Computed values

## zirconium platinum nickel germanide (Zr3Pt2NiGe3) (P3m1), (11-20) biaxial strain, ε_∥ = +1%, ε_⊥ = 0
DSH+SOC results
computed smallest direct gap: 1.462 eV

## cesium indium hydride (Cs2InH5) (P4/mmm), uniaxial ε_[110] = +2%, ε_⊥ = 0
r²SCAN results
electron effective mass: 0.43 electron masses

## Ni4Cd3Al (I4/mmm), on the lattice of Pd4Cd3Al
PBEsol+DMFT results
largest lasting moment of a d shell in the paramagnet: 0.108 μB
largest instantaneous moment of a d shell: 0.949 μB
mass enhancement of the quasiparticles: 1.562

## In3B2As2Sb3 (Cm)
DFT-LDA results
computed band gap: 0.00 eV